Hf2TiO6 in Pbcn by r2SCAN => self-trapped electron level depth 1.62 eV, EST (electron) 0.75 eV, electron self-trapping energy at a metal or metalloid site 0.75 eV
Mg3FeO4 in Pm-3m by r2SCAN => volume per atom 9.5 Å^3/atom
Na2HgF4 in Fd-3m by DD-r2SCANH with spin-orbit coupling => minimum direct energy gap less the fundamental gap with the dielectric-dependent hybrid DD-r²SCANH 0.00 eV
Na2Th8(CN2)5N8 in I4/mmm by r2SCAN => volume per atom 16.4 Å^3/atom
BeGe20Si10N40(1 0 0) slab in Pm by r2SCAN (remark: may be polar) => surface formation energy 1.93 J m-2
Ra4TiO6 in C2/m by r2SCAN => formation energy from the elements -2.91 eV/atom
Hf5Ge2Si3O20 in I-4 by HSE06 => calculated electronic band gap 7.00 eV
LiZnBeAlSe4 in Pc by r2SCAN+rVV10 => bulk elastic modulus 57 GPa
AgFeMo2O8 in C2/c by r2SCAN+U => D_calc 4.51 g/cm^3, energy above the convex hull of competing phases 8 meV per atom
Ba6IrO8 in Fm-3m by r2SCAN => D_calc 6.23 g/cm^3, energy above the convex hull of competing phases 135 meV per atom, energy of cohesion 5.15 eV/atom
Hf2TiOs2Pd2 in I4/mmm by PBEsol => net spin moment 0.00 Bohr magnetons per atom
CaY2Co2Si3O12 in I41/acd, neutral O vacancy by r2SCANh => M_tot(with vacancy) − M_tot(pristine) 0.00 Bohr magnetons
Gd3AlS6 in Cmc21 by HSE06 => calculated minimum vertical gap between the valence and conduction bands 3.13 eV, calculated band gap in the presence of spin-orbit coupling 3.10 eV
Gd12Ga6Al10Hf3O48 in R-3 by r2SCAN (remark: the magnetic order is undecided) => net spin moment 0.00 Bohr magnetons per atom
HfNiB2 in Cmcm, H interstitial by r2SCAN => binding energy of an extra hydrogen atom to the host lattice -1.11 eV, volume occupied by a single inserted H atom 2.6 Å³, change in total magnetic moment of the cell on adding one H atom 0.00 Bohr magnetons
InAlS2 in C2/c by HSE06 => calculated minimum vertical gap between the valence and conduction bands 2.20 eV, calculated band gap in the presence of spin-orbit coupling 2.14 eV